Calculated properties

PET-MAD-S 1.6 (machine-learned potential) run on Sn6SSeTe4 (space group Cm) finished: lowest zone-center optical phonon frequency (negative if imaginary) = 35.06 cm⁻¹
DFT-PBEsol run on TaZn3 (space group I4/mmm) finished: lowest zone-center optical phonon frequency (negative if imaginary) = 88.87 cm⁻¹
MACE-MPA-0 (machine-learned potential) run on FeAlSi (space group C2/m) finished: lowest zone-center optical phonon frequency (negative if imaginary) = 126.6 cm⁻¹
MACE-MPA-0 (machine-learned potential) run on Sr3NiN3 (space group Cmcm) finished: lowest zone-center optical phonon frequency (negative if imaginary) = 74.99 cm⁻¹
HISS run on Pb6SiGeO2 (space group P4/mmm) finished: lowest zone-center optical phonon frequency (negative if imaginary) = -96.11 cm⁻¹
MACE-MPA-0 (machine-learned potential) run on Cr2Ir3Zn (space group P4/mmm) finished: lowest zone-center optical phonon frequency (negative if imaginary) = 69.67 cm⁻¹
DFT-PBEsol run on MgCu2SiS4 (space group I-42m) finished: lowest zone-center optical phonon frequency (negative if imaginary) = 83.31 cm⁻¹
DFT-r2SCAN run on Cu4ZnAl (space group C2/m) (remark: doubtful: it relaxed to a cell whose proportions differ from the given one's by over 8%) finished: lowest zone-center optical phonon frequency (negative if imaginary) = 109.8 cm⁻¹
SevenNet-0 (machine-learned potential) run on Na2PbGe2Te4 (space group C2/m) finished: lowest zone-center optical phonon frequency (negative if imaginary) = 30.46 cm⁻¹
PET-OMat-S (machine-learned potential) run on CaTaNO2 (space group I4/mcm) finished: lowest zone-center optical phonon frequency (negative if imaginary) = -166.0 cm⁻¹
rVV10 run on TiWSe4 (space group P2/m) finished: lowest zone-center optical phonon frequency (negative if imaginary) = 74.89 cm⁻¹
PET-MAD-S 1.6+D3(BJ) (machine-learned potential) run on In3BP2Sb2 (space group Cm) finished: lowest zone-center optical phonon frequency (negative if imaginary) = 36.41 cm⁻¹